K2ZnO2 (Ibam): calculated and measured properties

### Density
| source | value | notes |
|---|---|---|
| r2SCAN | 3.49 g/cm³ | calculated |
| PBE | 3.32 g/cm³ | calculated |
| HSE06 | 3.44 g/cm³ | calculated |
| r²SCAN+rVV10 | 3.56 g/cm³ | calculated |
| experiment | 3.45 g/cm³ | single crystal, X-ray density |
| experiment | 3.36 g/cm³ | orthorhombic |